Simulation summary

When Mg2PBr in R-3m, No. 166 is calculated with r²SCAN, the mean electron effective mass is 0.34 electron masses.
We ran r²SCAN on Ag2Mg3La in C2/m, No. 12 and found that its colour CIELAB (L*) is 85, its colour CIELAB (a*) is -1, its colour CIELAB (b*) is 5 and its colour CIELAB (C*) is 5.
We ran r²SCAN on ZrNbW6 in P4/mmm and found that its colour CIELAB (L*) is 79, its colour CIELAB (a*) is 3, its colour CIELAB (b*) is 1 and its colour CIELAB (C*) is 3.
When La3Fe2Ge7 in Cmmm is calculated with r²SCAN, the electrons per atom (filled shells, Ge 4s) is 1.4, the band centre from the Fermi level (filled shells, Ge 4s) is -8.47 eV, the electrons per atom (filled shells, Ge 4p) is 2.7 and the band centre from the Fermi level (filled shells, Ge 4p) is -2.82 eV.